Simulation summary

ordered GeSe<sub>0.5</sub>S<sub>0.5</sub> [Pmc2<sub>1</sub>] by AMSET without the carriers' screening of phonons (r²SCAN's bands fitted to HSE06's, with spin-orbit coupling) => mobility of holes at 600 K by AMSET 13 cm²/(V s), peak power factor with holes at 600 K by AMSET 14.0 μW/(cm K²), Seebeck coefficient with 10¹⁹ holes per cm³ at 600 K by AMSET 426 μV/K, peak figure of merit with holes at 600 K for an assumed lattice 0.50, mobility of holes at 600 K by AMSET along the second-best axis 12 cm²/(V s), rate at which polar phonons scatter holes in the pure crystal at 600 K 129.3 per ps
Bi3VO7 [P-1] by r²SCAN+rVV10 => volume 15 Å³/atom
Sc<sub>3</sub>CO<sub>2</sub> (001) [Immm] by r²SCAN => work function 2.6 eV
SnSbSe<sub>3</sub> [R3m], wavelength: 633, thickness: 10 by r²SCAN+rVV10 => least plasma energy over polarisations 2.98 eV, ratio of the second-greatest to the greatest of the three principal plasma energies 1, reflectance at 633 nm 50 %, plasmonic quality −ε1/ε2 at 633 nm 0.00, lightness L* 76, redness a* -1